MnRh₃IrGa₃ (space group Fd3̄m); r2SCAN; calculated density 11.62 g/cm³; formation energy ΔE_cp relative to the most competing phases 0 meV per atom; cohesive energy per atom 5.08 eV/atom; N(E_F) 0.16 per eV per atom
ScWC₂ (101̄4) surface (space group P6₃/mmc); r2SCAN; surface energy per unit area 2.26 J/m²
CoIrGe2 (space group Pmn21), (101) surface; RPBE (remark: relaxed again to an a axis 7% longer than its try's); DFT (RPBE) adsorption energy for H* -0.46 eV; DFT (RPBE) adsorption energy for S* -1.20 eV; RPBE adsorption energy of H relative to that of S 0.74 eV
SrAlTaO₅ (space group C2/c); HSE06; calculated energy gap 5.52 eV
RhSbS (space group Pca2₁); r2SCAN+rVV10; calculated density 7.70 g/cm³; formation energy ΔE_cp relative to the most competing phases 5 meV per atom; cohesive energy per atom 4.59 eV/atom; vs experiment: RhSbS (pyrite-type derivative): density 7.79 g/cm³ (298 K, ordered, X-ray density)
YTi17Ir18 (space group P4/mmm); r2SCAN; net magnetic moment μ 0.00 μB per atom
Cs₂AgYBr₄Cl₂ (3 1 0) surface (space group I4/mmm); r2SCAN+rVV10 (remark: perhaps lowered by a distortion); surface energy per unit area 0.32 J/m²
Sr2CoRuO6 (space group P4/mbm), double counting: fixed, kelvin: 1200; PBEsol+DMFT at 1200 K with a fixed double counting, paramagnetic; charge gap of the paramagnetic DMFT solution 0.0 eV; largest dynamically screened local magnetic moment along a single axis in the paramagnetic phase (DMFT) 2.16 μB; largest DMFT instantaneous on-site magnetic moment (z component) 2.42 μB